Relaxed structures from a DFT study of these cases:
- a 2-atom Ir cluster on Ge(100)-(2×1), with one H on each dimer atom
- a single Ir adatom on Ge(100)-(2×1), with one H on each dimer atom
- a 3-atom Ir cluster on Ge(100)-(2×1), with one H on each dimer atom

They can include metastable forms and reference structures, such as a clean host or a free molecule. Learned potentials proposed many of the starting structures, and made any amorphous part.

A slab (Ge56H24Ir), relaxed in r2SCAN+rVV10 with the first 32 atoms held:
81
Lattice="11.3135 0 0 0 11.3135 0 0 0 29.2" pbc="T T F"
H 3.676 0.85 2.007
H 9.33 0.848 2
H 4.807 1.982 2.007
H 10.466 1.984 2
H 0.845 3.676 2
H 6.504 3.679 2.007
H 1.981 4.812 2
H 7.635 4.81 2.007
H 3.673 6.505 2
H 9.332 6.507 2.007
H 4.81 7.641 2
H 10.464 7.638 2.007
H 0.847 9.335 2.007
H 6.502 9.333 2
H 1.979 10.467 2.007
H 7.638 10.469 2
Ge 2.827 0.002 2.937
Ge 8.484 0.002 2.937
Ge -0.001 2.83 2.937
Ge 5.656 2.83 2.937
Ge 2.827 5.659 2.937
Ge 8.484 5.659 2.937
Ge -0.001 8.487 2.937
Ge 5.656 8.487 2.937
Ge 1.413 1.416 4.352
Ge 7.07 1.416 4.352
Ge 4.241 4.244 4.352
Ge 9.898 4.244 4.352
Ge 1.413 7.073 4.352
Ge 7.07 7.073 4.352
Ge 4.241 9.901 4.352
Ge 9.898 9.901 4.352
Ge 11.294 0.024 5.768
Ge 8.49 2.814 5.775
Ge 2.807 2.852 5.771
Ge 0.028 5.63 5.758
Ge 5.639 5.667 5.769
Ge 2.845 8.472 5.756
Ge 8.464 8.507 5.761
Ge 5.68 11.297 5.763
Ge 4.248 1.417 7.094
Ge 7.036 4.221 7.135
Ge 9.903 7.067 7.074
Ge 1.423 9.909 7.095
Ge 4.242 7.073 7.228
Ge 7.076 9.903 7.248
Ge 9.904 1.426 7.252
Ge 1.411 4.244 7.262
Ge 8.497 5.647 8.443
Ge 11.304 8.495 8.441
Ge 2.851 0.006 8.468
Ge 5.592 2.818 8.546
Ge 8.484 0.017 8.722
Ge 0.025 2.798 8.745
Ge 2.829 5.68 8.718
Ge 5.665 8.47 8.705
Ge 1.625 1.42 10.042
Ge 9.816 4.304 10.004
Ge 7.191 7.014 9.977
Ge 1.322 7.165 9.992
Ge 9.991 9.843 9.991
Ge 4.18 9.942 10.006
Ge 6.963 1.442 10.06
Ge 4.256 4.237 10.101
Ge 0.573 10.828 11.229
Ir 3.651 2.225 11.319
Ge 7.933 3.362 11.27
Ge 6.209 5.173 11.262
Ge 10.784 6.182 11.264
Ge 9.046 7.968 11.268
Ge 2.29 9.021 11.264
Ge 5.205 0.351 11.418
H 5.003 2.671 12.078
H 8.326 3.019 12.719
H 5.885 5.575 12.712
H 11.173 5.816 12.708
H 8.645 8.342 12.706
H 2.662 8.631 12.706
H 5.812 11.113 12.719
H 0.188 11.176 12.686
Ge 2.194 2.438 12.951

A slab (Ge56H24Ir), relaxed in PBEsol with the first 32 atoms held:
81
Lattice="11.3135 0 0 0 11.3135 0 0 0 29.2" pbc="T T F"
H 3.676 0.85 2.007
H 9.33 0.848 2
H 4.807 1.982 2.007
H 10.466 1.984 2
H 0.845 3.676 2
H 6.504 3.679 2.007
H 1.981 4.812 2
H 7.635 4.81 2.007
H 3.673 6.505 2
H 9.332 6.507 2.007
H 4.81 7.641 2
H 10.464 7.638 2.007
H 0.847 9.335 2.007
H 6.502 9.333 2
H 1.979 10.467 2.007
H 7.638 10.469 2
Ge 2.827 0.002 2.937
Ge 8.484 0.002 2.937
Ge -0.001 2.83 2.937
Ge 5.656 2.83 2.937
Ge 2.827 5.659 2.937
Ge 8.484 5.659 2.937
Ge -0.001 8.487 2.937
Ge 5.656 8.487 2.937
Ge 1.413 1.416 4.352
Ge 7.07 1.416 4.352
Ge 4.241 4.244 4.352
Ge 9.898 4.244 4.352
Ge 1.413 7.073 4.352
Ge 7.07 7.073 4.352
Ge 4.241 9.901 4.352
Ge 9.898 9.901 4.352
Ge 11.294 0.024 5.773
Ge 8.487 2.816 5.782
Ge 2.807 2.852 5.777
Ge 0.03 5.631 5.763
Ge 5.641 5.663 5.774
Ge 2.846 8.47 5.759
Ge 8.463 8.507 5.767
Ge 5.683 11.296 5.768
Ge 4.253 1.419 7.101
Ge 9.903 7.068 7.083
Ge 1.424 9.907 7.103
Ge 7.025 4.212 7.154
Ge 4.244 7.071 7.232
Ge 9.906 1.426 7.258
Ge 1.411 4.245 7.272
Ge 7.079 9.903 7.259
Ge 2.861 -0.001 8.478
Ge 8.495 5.644 8.456
Ge 11.301 8.501 8.461
Ge 5.572 2.82 8.585
Ge 8.484 0.023 8.737
Ge 2.83 5.686 8.731
Ge 5.666 8.464 8.713
Ge 0.024 2.799 8.758
Ge 1.641 1.428 10.04
Ge 9.811 4.301 10.02
Ge 7.194 7.014 9.991
Ge 1.319 7.168 10.009
Ge 9.985 9.849 10.017
Ge 4.19 9.935 10.023
Ge 6.959 1.437 10.082
Ge 4.236 4.248 10.141
Ge 0.589 10.841 11.23
Ir 3.668 2.204 11.309
Ge 7.923 3.362 11.289
Ge 6.208 5.174 11.281
Ge 10.782 6.178 11.279
Ge 9.049 7.964 11.287
Ge 2.293 9.025 11.279
Ge 5.204 0.343 11.437
H 5.023 2.7 12.052
H 5.897 5.585 12.744
H 11.172 5.814 12.736
H 8.64 8.334 12.735
H 2.656 8.637 12.735
H 0.252 11.229 12.709
H 8.321 3.029 12.751
H 5.809 11.106 12.753
Ge 2.149 2.157 12.923

A slab (Ge56H24Ir), relaxed in rev-vdW-DF2 with the first 32 atoms held:
81
Lattice="11.3135 0 0 0 11.3135 0 0 0 29.2" pbc="T T F"
H 3.676 0.85 2.007
H 9.33 0.848 2
H 4.807 1.982 2.007
H 10.466 1.984 2
H 0.845 3.676 2
H 6.504 3.679 2.007
H 1.981 4.812 2
H 7.635 4.81 2.007
H 3.673 6.505 2
H 9.332 6.507 2.007
H 4.81 7.641 2
H 10.464 7.638 2.007
H 0.847 9.335 2.007
H 6.502 9.333 2
H 1.979 10.467 2.007
H 7.638 10.469 2
Ge 2.827 0.002 2.937
Ge 8.484 0.002 2.937
Ge -0.001 2.83 2.937
Ge 5.656 2.83 2.937
Ge 2.827 5.659 2.937
Ge 8.484 5.659 2.937
Ge -0.001 8.487 2.937
Ge 5.656 8.487 2.937
Ge 1.413 1.416 4.352
Ge 7.07 1.416 4.352
Ge 4.241 4.244 4.352
Ge 9.898 4.244 4.352
Ge 1.413 7.073 4.352
Ge 7.07 7.073 4.352
Ge 4.241 9.901 4.352
Ge 9.898 9.901 4.352
Ge 11.294 0.023 5.806
Ge 2.81 2.848 5.807
Ge 8.489 2.816 5.814
Ge 0.028 5.631 5.792
Ge 5.645 5.661 5.804
Ge 2.842 8.475 5.791
Ge 8.466 8.504 5.798
Ge 5.68 11.299 5.799
Ge 9.903 7.065 7.145
Ge 4.25 1.416 7.169
Ge 7.029 4.213 7.215
Ge 1.422 9.909 7.17
Ge 9.907 1.427 7.321
Ge 1.407 4.238 7.323
Ge 4.242 7.07 7.28
Ge 7.078 9.905 7.308
Ge 2.853 0.003 8.575
Ge 8.501 5.641 8.55
Ge 11.297 8.499 8.55
Ge 5.574 2.825 8.669
Ge 8.472 0.027 8.826
Ge 2.828 5.682 8.806
Ge 5.664 8.467 8.791
Ge 0.043 2.785 8.856
Ge 9.82 4.288 10.137
Ge 7.191 7.021 10.1
Ge 1.32 7.157 10.119
Ge 4.184 9.925 10.134
Ge 9.983 9.858 10.127
Ge 1.665 1.433 10.192
Ge 6.939 1.433 10.207
Ge 4.225 4.246 10.251
Ge 7.929 3.355 11.438
Ge 6.196 5.19 11.424
Ge 10.788 6.168 11.428
Ge 9.04 7.978 11.433
Ge 2.291 9.008 11.428
Ge 0.573 10.847 11.387
Ir 3.652 2.249 11.527
Ge 5.175 0.329 11.602
H 5.03 2.702 12.276
H 8.342 3.004 12.9
H 5.865 5.619 12.885
H 11.199 5.789 12.884
H 8.612 8.365 12.879
H 2.681 8.596 12.879
H 5.828 11.059 12.888
H 0.18 11.212 12.86
Ge 2.215 2.498 13.198

A slab (Ge56H24Ir2), relaxed in r2SCAN+rVV10 with the first 32 atoms held:
82
Lattice="11.3135 0 0 0 11.3135 0 0 0 29.2" pbc="T T F"
H 3.676 0.85 2.007
H 9.33 0.848 2
H 4.807 1.982 2.007
H 10.466 1.984 2
H 0.845 3.676 2
H 6.504 3.679 2.007
H 1.981 4.812 2
H 7.635 4.81 2.007
H 3.673 6.505 2
H 9.332 6.507 2.007
H 4.81 7.641 2
H 10.464 7.638 2.007
H 0.847 9.335 2.007
H 6.502 9.333 2
H 1.979 10.467 2.007
H 7.638 10.469 2
Ge 2.827 0.002 2.937
Ge 8.484 0.002 2.937
Ge -0.001 2.83 2.937
Ge 5.656 2.83 2.937
Ge 2.827 5.659 2.937
Ge 8.484 5.659 2.937
Ge -0.001 8.487 2.937
Ge 5.656 8.487 2.937
Ge 1.413 1.416 4.352
Ge 7.07 1.416 4.352
Ge 4.241 4.244 4.352
Ge 9.898 4.244 4.352
Ge 1.413 7.073 4.352
Ge 7.07 7.073 4.352
Ge 4.241 9.901 4.352
Ge 9.898 9.901 4.352
Ge 2.806 2.852 5.749
Ge 0.023 5.636 5.739
Ge 5.653 5.67 5.746
Ge 11.288 0.006 5.766
Ge 8.492 2.803 5.777
Ge 2.856 8.464 5.769
Ge 8.447 8.528 5.757
Ge 5.678 11.305 5.769
Ge 9.879 7.056 7.048
Ge 4.219 1.417 7.093
Ge 7.02 4.218 7.12
Ge 1.426 9.891 7.114
Ge 1.385 4.222 7.226
Ge 4.343 7.115 7.237
Ge 9.874 1.381 7.254
Ge 7.078 9.925 7.276
Ge 8.465 5.668 8.417
Ge 11.234 8.493 8.431
Ge 2.839 0.006 8.473
Ge 5.565 2.835 8.522
Ge 2.84 5.699 8.581
Ge 0.022 2.737 8.678
Ge 8.445 0.023 8.787
Ge 5.707 8.527 8.776
Ge 9.794 4.235 9.885
Ge 1.511 7.284 9.883
Ge 1.639 1.453 10.045
Ge 7.282 7.05 10.04
Ge 4.223 10.062 10.047
Ge 6.885 1.499 10.104
Ge 4.337 4.328 10.132
Ge 10.024 9.854 10.065
Ir 1.901 4.986 11.039
Ge 10.979 6.002 11.079
Ge 2.334 9.115 11.248
Ge 0.592 10.889 11.236
Ge 7.94 3.394 11.258
Ge 6.274 5.246 11.297
Ge 9.214 7.898 11.317
Ge 4.969 0.636 11.432
Ir 3.396 2.572 11.419
H 2.589 5.935 12.046
H 4.672 2.92 12.346
H 8.406 3.05 12.684
H 5.917 5.615 12.745
H 2.651 8.6 12.662
H 0.189 11.191 12.692
H 5.538 0.083 12.755
H 8.862 8.15 12.794
Ge 1.774 3.404 12.853

A slab (Ge56H24Ir2), relaxed in PBEsol with the first 32 atoms held:
82
Lattice="11.3135 0 0 0 11.3135 0 0 0 29.2" pbc="T T F"
H 3.676 0.85 2.007
H 9.33 0.848 2
H 4.807 1.982 2.007
H 10.466 1.984 2
H 0.845 3.676 2
H 6.504 3.679 2.007
H 1.981 4.812 2
H 7.635 4.81 2.007
H 3.673 6.505 2
H 9.332 6.507 2.007
H 4.81 7.641 2
H 10.464 7.638 2.007
H 0.847 9.335 2.007
H 6.502 9.333 2
H 1.979 10.467 2.007
H 7.638 10.469 2
Ge 2.827 0.002 2.937
Ge 8.484 0.002 2.937
Ge -0.001 2.83 2.937
Ge 5.656 2.83 2.937
Ge 2.827 5.659 2.937
Ge 8.484 5.659 2.937
Ge -0.001 8.487 2.937
Ge 5.656 8.487 2.937
Ge 1.413 1.416 4.352
Ge 7.07 1.416 4.352
Ge 4.241 4.244 4.352
Ge 9.898 4.244 4.352
Ge 1.413 7.073 4.352
Ge 7.07 7.073 4.352
Ge 4.241 9.901 4.352
Ge 9.898 9.901 4.352
Ge 0.023 5.636 5.744
Ge 11.287 0.004 5.773
Ge 8.49 2.804 5.783
Ge 2.805 2.852 5.753
Ge 5.654 5.671 5.751
Ge 2.856 8.465 5.775
Ge 8.445 8.53 5.762
Ge 5.679 11.305 5.775
Ge 4.215 1.415 7.102
Ge 7.012 4.212 7.135
Ge 9.875 7.053 7.056
Ge 1.423 9.886 7.129
Ge 1.382 4.22 7.235
Ge 4.349 7.124 7.245
Ge 9.87 1.379 7.265
Ge 7.079 9.927 7.288
Ge 8.459 5.668 8.431
Ge 2.838 0.003 8.492
Ge 5.549 2.837 8.549
Ge 11.227 8.488 8.453
Ge 2.844 5.699 8.581
Ge 0.025 2.73 8.691
Ge 8.44 0.027 8.808
Ge 5.711 8.533 8.797
Ge 9.788 4.222 9.895
Ge 1.53 7.289 9.898
Ge 1.648 1.463 10.067
Ge 6.872 1.496 10.13
Ge 7.292 7.06 10.062
Ge 10.026 9.862 10.087
Ge 4.229 10.07 10.073
Ge 4.338 4.359 10.153
Ir 1.904 4.983 11.032
Ge 10.983 5.994 11.072
Ge 7.934 3.393 11.277
Ge 6.285 5.253 11.322
Ge 9.237 7.892 11.333
Ge 2.336 9.124 11.271
Ge 0.598 10.897 11.257
Ir 3.392 2.589 11.424
Ge 4.945 0.657 11.464
H 2.555 5.949 12.062
H 4.685 2.907 12.351
H 8.403 3.054 12.715
H 2.646 8.598 12.695
H 0.196 11.196 12.727
H 5.517 0.106 12.8
Ge 1.744 3.406 12.849
H 5.927 5.617 12.783
H 8.889 8.126 12.827

A slab (Ge56H24Ir2), relaxed in rev-vdW-DF2 with the first 32 atoms held:
82
Lattice="11.3135 0 0 0 11.3135 0 0 0 29.2" pbc="T T F"
H 3.676 0.85 2.007
H 9.33 0.848 2
H 4.807 1.982 2.007
H 10.466 1.984 2
H 0.845 3.676 2
H 6.504 3.679 2.007
H 1.981 4.812 2
H 7.635 4.81 2.007
H 3.673 6.505 2
H 9.332 6.507 2.007
H 4.81 7.641 2
H 10.464 7.638 2.007
H 0.847 9.335 2.007
H 6.502 9.333 2
H 1.979 10.467 2.007
H 7.638 10.469 2
Ge 2.827 0.002 2.937
Ge 8.484 0.002 2.937
Ge -0.001 2.83 2.937
Ge 5.656 2.83 2.937
Ge 2.827 5.659 2.937
Ge 8.484 5.659 2.937
Ge -0.001 8.487 2.937
Ge 5.656 8.487 2.937
Ge 1.413 1.416 4.352
Ge 7.07 1.416 4.352
Ge 4.241 4.244 4.352
Ge 9.898 4.244 4.352
Ge 1.413 7.073 4.352
Ge 7.07 7.073 4.352
Ge 4.241 9.901 4.352
Ge 9.898 9.901 4.352
Ge 11.29 0.003 5.802
Ge 8.489 2.806 5.813
Ge 2.806 2.852 5.785
Ge 0.022 5.637 5.775
Ge 5.655 5.668 5.781
Ge 2.853 8.465 5.807
Ge 8.447 8.528 5.791
Ge 5.678 11.305 5.804
Ge 9.873 7.052 7.12
Ge 4.216 1.413 7.164
Ge 7.012 4.213 7.198
Ge 1.421 9.886 7.191
Ge 9.876 1.382 7.317
Ge 1.381 4.221 7.292
Ge 4.343 7.114 7.299
Ge 7.078 9.925 7.34
Ge 8.459 5.666 8.527
Ge 11.224 8.491 8.543
Ge 2.842 -0.001 8.582
Ge 5.553 2.834 8.638
Ge 2.841 5.691 8.681
Ge 0.033 2.728 8.774
Ge 8.44 0.031 8.881
Ge 5.706 8.526 8.87
Ge 9.802 4.227 10.014
Ge 1.517 7.275 10.021
Ge 1.672 1.481 10.177
Ge 6.878 1.491 10.246
Ge 7.275 7.056 10.176
Ge 10.023 9.877 10.201
Ge 4.233 10.056 10.184
Ge 4.32 4.332 10.284
Ir 1.903 4.968 11.234
Ge 10.974 5.999 11.253
Ge 7.954 3.383 11.428
Ge 2.339 9.11 11.417
Ge 0.599 10.92 11.401
Ge 6.27 5.247 11.476
Ge 9.206 7.918 11.486
Ge 4.967 0.624 11.617
Ir 3.397 2.571 11.625
H 2.587 5.957 12.231
H 4.658 2.904 12.603
H 2.671 8.579 12.842
H 5.577 0.04 12.931
H 8.438 3.02 12.863
H 5.899 5.637 12.935
H 0.176 11.229 12.87
H 8.828 8.18 12.976
Ge 1.763 3.415 13.084

A slab (Ge56H24Ir3), relaxed in r2SCAN+rVV10 with the first 32 atoms held:
83
Lattice="11.3135 0 0 0 11.3135 0 0 0 29.2" pbc="T T F"
H 3.676 0.85 2.007
H 9.33 0.848 2
H 4.807 1.982 2.007
H 10.466 1.984 2
H 0.845 3.676 2
H 6.504 3.679 2.007
H 1.981 4.812 2
H 7.635 4.81 2.007
H 3.673 6.505 2
H 9.332 6.507 2.007
H 4.81 7.641 2
H 10.464 7.638 2.007
H 0.847 9.335 2.007
H 6.502 9.333 2
H 1.979 10.467 2.007
H 7.638 10.469 2
Ge 2.827 0.002 2.937
Ge 8.484 0.002 2.937
Ge -0.001 2.83 2.937
Ge 5.656 2.83 2.937
Ge 2.827 5.659 2.937
Ge 8.484 5.659 2.937
Ge -0.001 8.487 2.937
Ge 5.656 8.487 2.937
Ge 1.413 1.416 4.352
Ge 7.07 1.416 4.352
Ge 4.241 4.244 4.352
Ge 9.898 4.244 4.352
Ge 1.413 7.073 4.352
Ge 7.07 7.073 4.352
Ge 4.241 9.901 4.352
Ge 9.898 9.901 4.352
Ge 2.81 2.847 5.746
Ge 0.019 5.638 5.741
Ge 11.303 0.009 5.756
Ge 8.503 2.811 5.755
Ge 5.638 5.684 5.764
Ge 2.852 8.477 5.77
Ge 8.45 8.517 5.766
Ge 5.674 11.284 5.768
Ge 4.242 1.431 7.09
Ge 7.075 4.235 7.097
Ge 9.916 7.079 7.067
Ge 1.411 9.908 7.126
Ge 9.876 1.376 7.241
Ge 1.455 4.285 7.229
Ge 4.249 7.089 7.258
Ge 7.056 9.897 7.281
Ge 8.485 5.696 8.43
Ge 2.842 0.033 8.492
Ge 5.66 2.817 8.458
Ge 11.31 8.454 8.475
Ge 0.001 2.846 8.605
Ge 2.886 5.649 8.725
Ge 8.483 11.299 8.743
Ge 5.639 8.492 8.76
Ge 6.96 1.457 10.006
Ge 4.245 4.04 10.03
Ge 7.156 6.986 10.039
Ge 1.34 7.088 10.036
Ge 9.913 9.73 10.015
Ge 9.722 4.265 10.063
Ge 4.168 10.02 10.079
Ge 1.397 1.211 10.193
Ir 0.725 3.507 10.991
Ir 10.762 6.11 11.143
Ge 6.099 5.115 11.233
Ge 7.837 3.346 11.299
Ge 9.078 7.851 11.346
Ge 2.285 8.965 11.306
Ge 0.438 10.615 11.338
Ge 5.124 0.604 11.394
Ir 3.223 2.159 11.379
H 11.079 2.668 11.866
H 2.921 0.864 12.284
H 5.684 0.024 12.708
H 8.281 2.978 12.727
Ge 2.529 3.9 12.711
H 5.744 5.519 12.677
H 8.604 8.356 12.724
H 2.685 8.578 12.74
H 0.055 11.022 12.769
Ge 0.189 5.028 13.026

A slab (Ge56H24Ir3), relaxed in PBEsol with the first 32 atoms held:
83
Lattice="11.3135 0 0 0 11.3135 0 0 0 29.2" pbc="T T F"
H 3.676 0.85 2.007
H 9.33 0.848 2
H 4.807 1.982 2.007
H 10.466 1.984 2
H 0.845 3.676 2
H 6.504 3.679 2.007
H 1.981 4.812 2
H 7.635 4.81 2.007
H 3.673 6.505 2
H 9.332 6.507 2.007
H 4.81 7.641 2
H 10.464 7.638 2.007
H 0.847 9.335 2.007
H 6.502 9.333 2
H 1.979 10.467 2.007
H 7.638 10.469 2
Ge 2.827 0.002 2.937
Ge 8.484 0.002 2.937
Ge -0.001 2.83 2.937
Ge 5.656 2.83 2.937
Ge 2.827 5.659 2.937
Ge 8.484 5.659 2.937
Ge -0.001 8.487 2.937
Ge 5.656 8.487 2.937
Ge 1.413 1.416 4.352
Ge 7.07 1.416 4.352
Ge 4.241 4.244 4.352
Ge 9.898 4.244 4.352
Ge 1.413 7.073 4.352
Ge 7.07 7.073 4.352
Ge 4.241 9.901 4.352
Ge 9.898 9.901 4.352
Ge 2.809 2.847 5.75
Ge 0.02 5.637 5.745
Ge 11.302 0.007 5.762
Ge 8.503 2.81 5.76
Ge 5.639 5.685 5.77
Ge 2.851 8.479 5.776
Ge 8.448 8.518 5.771
Ge 5.676 11.282 5.774
Ge 4.242 1.431 7.098
Ge 7.079 4.238 7.109
Ge 9.918 7.079 7.077
Ge 1.409 9.908 7.142
Ge 1.46 4.288 7.239
Ge 9.875 1.376 7.251
Ge 4.251 7.092 7.267
Ge 7.053 9.895 7.294
Ge 2.837 0.043 8.512
Ge 5.661 2.818 8.473
Ge 8.49 5.697 8.452
Ge 11.311 8.448 8.499
Ge 0.004 2.847 8.615
Ge 2.893 5.649 8.739
Ge 5.637 8.492 8.779
Ge 8.483 11.295 8.758
Ge 6.956 1.452 10.022
Ge 9.902 9.717 10.037
Ge 4.239 4.034 10.05
Ge 9.725 4.253 10.089
Ge 7.158 6.986 10.063
Ge 1.351 7.082 10.059
Ge 4.168 10.029 10.1
Ge 1.369 1.212 10.215
Ir 0.742 3.526 10.999
Ir 10.766 6.109 11.144
Ge 7.83 3.343 11.321
Ge 6.096 5.111 11.253
Ge 2.285 8.97 11.325
Ge 5.111 0.622 11.417
Ir 3.211 2.161 11.376
Ge 9.086 7.83 11.383
Ge 0.43 10.604 11.361
H 11.076 2.692 11.877
H 2.936 0.843 12.27
H 5.671 0.033 12.741
Ge 2.552 3.931 12.704
H 5.738 5.505 12.712
H 8.279 2.977 12.76
H 8.597 8.352 12.762
H 2.682 8.584 12.772
H 0.051 11.013 12.805
Ge 0.194 5.032 13.035

A slab (Ge56H24Ir3), relaxed in rev-vdW-DF2 with the first 32 atoms held:
83
Lattice="11.3135 0 0 0 11.3135 0 0 0 29.2" pbc="T T F"
H 3.676 0.85 2.007
H 9.33 0.848 2
H 4.807 1.982 2.007
H 10.466 1.984 2
H 0.845 3.676 2
H 6.504 3.679 2.007
H 1.981 4.812 2
H 7.635 4.81 2.007
H 3.673 6.505 2
H 9.332 6.507 2.007
H 4.81 7.641 2
H 10.464 7.638 2.007
H 0.847 9.335 2.007
H 6.502 9.333 2
H 1.979 10.467 2.007
H 7.638 10.469 2
Ge 2.827 0.002 2.937
Ge 8.484 0.002 2.937
Ge -0.001 2.83 2.937
Ge 5.656 2.83 2.937
Ge 2.827 5.659 2.937
Ge 8.484 5.659 2.937
Ge -0.001 8.487 2.937
Ge 5.656 8.487 2.937
Ge 1.413 1.416 4.352
Ge 7.07 1.416 4.352
Ge 4.241 4.244 4.352
Ge 9.898 4.244 4.352
Ge 1.413 7.073 4.352
Ge 7.07 7.073 4.352
Ge 4.241 9.901 4.352
Ge 9.898 9.901 4.352
Ge 11.304 0.007 5.794
Ge 2.81 2.847 5.781
Ge 8.504 2.812 5.792
Ge 0.019 5.638 5.777
Ge 5.639 5.683 5.799
Ge 2.848 8.479 5.806
Ge 8.45 8.517 5.801
Ge 5.675 11.283 5.801
Ge 9.919 7.081 7.141
Ge 4.243 1.431 7.159
Ge 7.076 4.237 7.17
Ge 1.407 9.906 7.206
Ge 9.89 1.389 7.311
Ge 1.459 4.288 7.299
Ge 4.246 7.088 7.32
Ge 7.056 9.899 7.345
Ge 8.488 5.697 8.54
Ge 2.834 0.042 8.6
Ge 5.661 2.816 8.565
Ge 0.001 8.444 8.597
Ge 0.022 2.855 8.727
Ge 2.894 5.639 8.825
Ge 5.632 8.495 8.849
Ge 8.493 11.302 8.828
Ge 6.971 1.449 10.13
Ge 9.902 9.731 10.149
Ge 4.218 4.008 10.166
Ge 9.735 4.268 10.213
Ge 7.143 6.991 10.171
Ge 1.35 7.066 10.184
Ge 4.171 10.025 10.215
Ge 1.389 1.232 10.345
Ir 0.754 3.537 11.203
Ir 10.752 6.128 11.319
Ge 6.069 5.116 11.393
Ge 7.838 3.342 11.469
Ge 9.054 7.861 11.527
Ge 2.293 8.954 11.48
Ge 0.428 10.62 11.513
Ge 5.146 0.601 11.568
Ir 3.229 2.153 11.575
H 11.059 2.7 12.059
H 2.939 0.847 12.499
H 8.299 2.954 12.908
H 5.704 5.536 12.852
H 8.538 8.408 12.896
H 2.713 8.556 12.925
H 5.738 11.289 12.868
Ge 2.54 3.884 12.962
H 0.026 11.04 12.957
Ge 0.123 5.037 13.241
